DFT results

DFT-PBEsol gives BaHf3Se8Sr in Cm, monoclinic (remark: without LO-TO splitting) a highest optical phonon frequency at Γ of 212 cm^-1.
DFT-PBEsol gives BaPdH6 in R-3m (remark: without LO-TO splitting) a highest optical phonon frequency at Γ of 1960 cm^-1.
DFT-HSE06 predicts that AsInPd5 in P4/mmm, tetragonal (remark: without LO-TO splitting) has a highest optical phonon frequency at Γ of 236 cm^-1.
DFT-PBEsol predicts that C2TaTi2 in C2/c, monoclinic (remark: without LO-TO splitting) has a highest optical phonon frequency at Γ of 692 cm^-1.